{"compound": "Pd14 Sn1 Zr1", "space_group": "P4/mmm", "system": "neutral Pd vacancy (site 3 of 5), 32 atoms per supercell", "method": "HSE06", "density of states within about 0.4 eV of the Fermi energy [states/eV per atom]": 0.589}
{"compound": "Am1 Cl1 O1", "space_group": "P4/nmm", "system": "Br-for-Cl substitution, substitution level 1/8", "method": "PBEsol+SOC", "remark": "doubtful", "density of states within about 0.4 eV of the Fermi energy [states/eV per atom]": 1.035}
{"compound": "L12-ordered Au₃Cu", "system": "Cr-for-Au substitution, x_Cr = 4.17%", "method": "PBEsol", "density of states within about 0.4 eV of the Fermi energy [states/eV per atom]": 0.317, "electron spin polarization in an energy window around E_F [%]": 0.24, "total spin moment per cell [μ_B]": 3.908, "max. atomic spin moment m_s [μ_B]": 3.493}
{"compound": "Cd1 Pb1 Sn3 Te5", "space_group": "Cm", "method": "PBEsol", "density of states within about 0.4 eV of the Fermi energy [states/eV per atom]": 0.197}
{"compound": "Au1 Ni3 Sb4 Sr2", "space_group": "C222", "system": "As-for-Sb substitution (site 1 of 3), substitution level 1/12", "method": "r2SCAN", "density of states within about 0.4 eV of the Fermi energy [states/eV per atom]": 0.481}
{"compound": "Ti3Ir", "space_group": "Fm-3m", "method": "r2SCAN", "density of states within about 0.4 eV of the Fermi energy [states/eV per atom]": 1.402}
{"compound": "Al4 Mo1", "space_group": "Cm", "system": "Zn-for-Al substitution (site 1 of 7), substitution level 1/24", "method": "PBEsol", "density of states within about 0.4 eV of the Fermi energy [states/eV per atom]": 0.412}
{"compound": "Fe1 Mn3 Ni6 Pt2", "space_group": "Pmm2", "method": "PBEsol", "density of states within about 0.4 eV of the Fermi energy [states/eV per atom]": 1.058, "electron spin polarization in an energy window around E_F [%]": 14.16, "max. atomic spin moment m_s [μ_B]": 3.304}
{"compound": "Sr2Cu", "space_group": "Pnma", "system": "Ca substituting for Sr (site 1 of 2), 1 in 16", "method": "r2SCAN", "density of states within about 0.4 eV of the Fermi energy [states/eV per atom]": 0.811}
{"compound": "C2 Cr3", "space_group": "R3̄c", "system": "W-for-Cr substitution, substitution level 1/24", "method": "HSEsol", "density of states within about 0.4 eV of the Fermi energy [states/eV per atom]": 0.670}
{"compound": "Ir5 Rh3", "space_group": "Cmmm", "method": "rev-vdW-DF2", "density of states within about 0.4 eV of the Fermi energy [states/eV per atom]": 1.079}
{"compound": "TaNi3", "space_group": "Pm-3n", "system": "Nb substituting for Ta, 1 in 8", "method": "HSEsol", "density of states within about 0.4 eV of the Fermi energy [states/eV per atom]": 0.510}
{"compound": "Ti2NbSi6", "space_group": "C222", "system": "As substituting for Si (14-fold site), 1 in 24", "method": "HSEsol", "density of states within about 0.4 eV of the Fermi energy [states/eV per atom]": 0.227}
{"compound": "Ge2 Na1 Pd3", "space_group": "Imma", "system": "Pt-for-Pd substitution (site 2 of 2), substitution level 1/18", "method": "vdW-DF3-opt2", "density of states within about 0.4 eV of the Fermi energy [states/eV per atom]": 0.263}
{"compound": "C2 Si1 Ta2 V1", "space_group": "I4mm", "system": "neutral Si vacancy, 30 atoms per supercell", "method": "HSE06", "density of states within about 0.4 eV of the Fermi energy [states/eV per atom]": 0.251}
{"compound": "Ba4 Bi1 Se2", "space_group": "I4₁/amd", "system": "Zr-for-Ba substitution, substitution level 1/16", "method": "WC", "density of states within about 0.4 eV of the Fermi energy [states/eV per atom]": 0.665}
{"compound": "C5 Mo1 Ta2 Zr2", "space_group": "C2/m", "system": "neutral C vacancy (next to 3 Mo and 3 Zr), 30 atoms per supercell", "method": "r2SCAN", "density of states within about 0.4 eV of the Fermi energy [states/eV per atom]": 0.323}
{"compound": "TaRh2", "space_group": "C2/m", "method": "vdW-DF2", "density of states within about 0.4 eV of the Fermi energy [states/eV per atom]": 1.216}
{"compound": "Na1 O4 Pt3", "space_group": "Pm3̄n", "method": "PBEsol", "density of states within about 0.4 eV of the Fermi energy [states/eV per atom]": 0.250}
{"compound": "ZrV3Mo2N6", "space_group": "P3m1", "method": "vdW-DF-C09", "density of states within about 0.4 eV of the Fermi energy [states/eV per atom]": 0.518}
{"compound": "Zr5AlSn3", "space_group": "P63/mcm", "method": "r2SCAN", "density of states within about 0.4 eV of the Fermi energy [states/eV per atom]": 0.619}
{"compound": "C3 N2 Ti8", "space_group": "C2/m", "system": "neutral C antisite on the N site, 26 atoms per supercell", "method": "r2SCAN", "density of states within about 0.4 eV of the Fermi energy [states/eV per atom]": 0.450}
{"compound": "Zr2AgS4", "space_group": "I41/amd", "method": "mBEEF", "density of states within about 0.4 eV of the Fermi energy [states/eV per atom]": 0.399}
{"compound": "Ga1 Ge1 Mn6", "space_group": "P6̄m2", "method": "HSE06", "density of states within about 0.4 eV of the Fermi energy [states/eV per atom]": 0.399, "electron spin polarization in an energy window around E_F [%]": -33.68, "max. atomic spin moment m_s [μ_B]": 3.407}
{"compound": "Sn5 Te7", "space_group": "P3̄m1", "system": "Br-for-Te substitution (site 1 of 4), substitution level 1/21", "method": "HSE12s", "density of states within about 0.4 eV of the Fermi energy [states/eV per atom]": 0.453}
{"compound": "C1 Ga1 Nb1 Ti1", "space_group": "P6₃mc", "system": "neutral Ti antisite on the Nb site, 32 atoms per supercell", "method": "vdW-DF2", "density of states within about 0.4 eV of the Fermi energy [states/eV per atom]": 0.365}
{"compound": "In2 Pd1", "space_group": "I4/mcm", "system": "neutral In antisite on the Pd site, 24 atoms per supercell", "method": "HSE06", "density of states within about 0.4 eV of the Fermi energy [states/eV per atom]": 0.353}
{"compound": "Ca2 La2 Ru1", "space_group": "P4/mmm", "system": "neutral Ca vacancy (12-fold site), 30 atoms per supercell", "method": "HSE06", "density of states within about 0.4 eV of the Fermi energy [states/eV per atom]": 0.770}
{"compound": "Ba2 O10 Ru3", "space_group": "P1̄", "system": "neutral O vacancy (site 2 of 4), 30 atoms per supercell", "method": "PBEsol", "density of states within about 0.4 eV of the Fermi energy [states/eV per atom]": 0.561}
{"compound": "Al2 B2 Os1", "space_group": "P4/mbm", "method": "HSE12+SOC", "density of states within about 0.4 eV of the Fermi energy [states/eV per atom]": 0.128}
{"compound": "Hf4ZrCu", "space_group": "P4/mmm", "system": "Sc substituting for Zr, 1 in 4", "method": "PBEsol", "density of states within about 0.4 eV of the Fermi energy [states/eV per atom]": 1.037}
{"compound": "Mg2 Rh2 Zn1", "space_group": "P4/mbm", "system": "neutral Zn vacancy, 40 atoms per supercell", "method": "PBEsol", "density of states within about 0.4 eV of the Fermi energy [states/eV per atom]": 0.601}